| Formula | Symmetry | System | Functional | Remark | Result |
|---|---|---|---|---|---|
| amorphous Si3N4 with 4.3 NH2 and 4.3 NH per 100 Å² of surface | - | reaction [C4H11O3Si]* + Mo(CO)6 → [C4H11O3Si]Mo(CO)5* + CO at a full inhibitor layer of butyltrihydroxysilane (bound by Si(nBu)(OH)3 + NH2* → SiC4H11O3* + NH3; 3.4 per nm²), 1.16 nm² supercell, gas pressure 10 Pa | transition-state theory on optB88-vdW//r2SCAN+rVV10 | not checked against measurements; from a constrained structure, not a true saddle; its edge-sharing tetrahedra may be unusually reactive; one patch of a glass that a learned potential made; the separated products may be too high; the slab has a lower form; with estimated vibrations | log10 of the net rate per site in s⁻¹, ignoring competing reactions (150 °C) -13.5; log10 of the net rate per site in s⁻¹, ignoring competing reactions (250 °C) -11.0; log10 of the net rate per site in s⁻¹, ignoring competing reactions (350 °C) -9.2 |
| gas-phase dissociative ionization e⁻ + TeH(NMe2) → TeH⁺ + NMe2 + 2 e⁻ | - | - | B2GP-PLYP-D3(BJ)//ωB97X-D3(BJ) | not checked against measurements | thermochemical threshold energy at 0 K 10.65 eV |
| C6H6(ads) on RuSi(110) (CsCl structure type), mixed Ru–Si termination | - | periodic surface cell of 1.7 square nanometres | rev-vdW-DF2 | not checked against measurements | mean adsorption energy per adsorbate (negative if bound) (0.6 per nm²) -0.74 eV; mean adsorption energy per adsorbate (negative if bound) (1.2 per nm²) -0.66 eV |
| isolated system of one neutral strontium atom and one neutral antimony atom | - | unrestricted formalism, lowest electronic state obtained | scalar-relativistic r2SCAN | - | net number of unpaired spins (0.3 Å apart) 5; net number of unpaired spins (0.35 Å apart) 3; net number of unpaired spins (0.4 Å apart) 3; net number of unpaired spins (0.45 Å apart) 3; net number of unpaired spins (0.5 Å apart) 5; net number of unpaired spins (0.6 Å apart) 3 |
| reaction acac* → CH3C(O)CHC(CH2)O* + H* on Al-terminated θ-CuAl2(001) | - | acac: acetylacetonate | harmonic transition-state theory on RPBE//rev-vdW-DF2 | the surface itself rearranges | log10 of the forward rate constant in s⁻¹ (200 °C) 1.3; log10 of the forward rate constant in s⁻¹ (300 °C) 3.3; log10 of the forward rate constant in s⁻¹ (400 °C) 4.6; log10 of the backward rate constant in s⁻¹ (300 °C, per site at unit coverages) 3.2 |
| reaction Rh(C2H4)2Cp(g) + 2 Al(CH3)3(g) → RhAl(s) + AlCp(g) + 3/2 CH2CHCCH(g) + 2 C2H4(g) + 6 H2(g) | - | - | r2SCAN+rVV10//rev-vdW-DF2 | this method missed its lab check, putting depositions too far uphill | electronic reaction energy 6.23 eV; reaction free energy with each gas at 1 bar (200 °C) 0.89 eV; reaction free energy with each gas at 1 bar (300 °C) 0.01 eV; reaction free energy with each gas at 1 bar (400 °C) -0.88 eV |
| the reaction CH3CHCHC* → CH2CHCHC* + H* on Si-terminated tetragonal WSi2(112) | - | - | harmonic transition-state theory on r2SCAN+rVV10//rev-vdW-DF2 | the same calculation in rev-vdW-DF2 missed its lab check on barriers; the surface itself rearranges | log10 of the backward rate constant in s⁻¹ (300 °C, per site at unit coverages) 0.1 |
| isolated system of one neutral helium atom and one neutral iron atom | - | lowest electronic state found, relative to the separated-atom limit | scalar-relativistic r2SCAN | not checked against measurements | interaction energy (2 Å apart) 0.376 eV; interaction energy (2.2 Å apart) 0.251 eV; interaction energy (2.4 Å apart) 0.169 eV; interaction energy (2.6 Å apart) 0.113 eV; interaction energy (2.8 Å apart) 0.075 eV; interaction energy (3 Å apart) 0.049 eV |
| surface reaction OCH(O)NCHO_ads → OCHNCHO_ads + O_ads on single-crystal Cu(111) | - | - | r2SCAN+rVV10//rev-vdW-DF2 | the same calculation in rev-vdW-DF2 missed its lab check | activation barrier from the adsorbed reactant 0.29 eV |
| amorphous GaZnO_x (Ga/Zn = 2/1) | - | O atom (neighbours Ga at 1.85 Å (which has 4 O), Ga at 1.86 Å (4 O), Ga at 1.93 Å (3 O); 3.13 Å from the defect) at an O vacancy (charge 0; the missing O was bonded to 3 Ga; nearest metals Ga at 1.4 Å, Ga at 1.6 Å, Ga at 2.3 Å, Ga at 3.4 Å and Zn at 3.4 Å) | r²SCAN | not checked against measurements; a learned potential made the glass; with the core hole its sign may differ | initial-state O 1s binding-energy shift (relative to its element's mean in the defect-free film) 0.25 eV; initial-state O 1s binding-energy shift (relative to the same atom without the defect) -0.32 eV |
| TaN | P-6m2 | free-standing 2.16 nm thick (0001) film, 15 atomic layers, both faces Ta-terminated, 300 K, current along [11-20] | RPBE on rescaled r2SCAN geometries | not checked against measurements; functionals differ widely on its moments | ballistic conductance per width (Fermi level shifted by -0.2 eV) 11.9 G₀/nm; ballistic conductance per width (Fermi level shifted by -0.1 eV) 11.0 G₀/nm; ballistic conductance per width (Fermi level shifted by +0.1 eV) 7.39 G₀/nm; ballistic conductance per width (Fermi level shifted by +0.2 eV) 5.77 G₀/nm |
| Ba3Sn5 | #63 | after r2SCAN structural relaxation, unit cell with b < a < c | PBEsol + Boltzmann transport with a constant mean free path | the same calculation in r2SCAN missed its lab check | apparent carrier density from the size of the mean Hall coefficient at 295 K 1.88 ×10²² cm⁻³; Hall mobility at 295 K per nm of mean free path 0.847 cm²/(V s) |